Computed values

LaNi2Zn in R-3m was studied in r2SCAN meta-GGA (remark: metallic, and in good metals electrons carry most of the heat), where its B/G ratio equals 2.56, its longitudinal sound velocity equals 4.21 km s⁻¹, its transverse wave speed cT equals 2.14 km s⁻¹, its mean sound velocity vm equals 2.39 km s⁻¹, its θD equals 272 K and its κL,min equals 0.69 W m⁻¹ K⁻¹.
YVPt6 in P4/mmm was studied in r2SCAN meta-GGA, where its plasma frequency ωp equals 3.37 eV, its root mean square (RMS) electron velocity on the Fermi surface equals 3.44 ×10⁵ m/s, its electrical resistivity times electron MFP equals 16.6 ×10⁻¹⁶ Ω m², its lowest free-carrier plasma energy equals 2.13 eV, its largest principal value of ωp equals 3.84 eV and its figure of merit ρλ along the optimal transport axis equals 13.1 ×10⁻¹⁶ Ω m².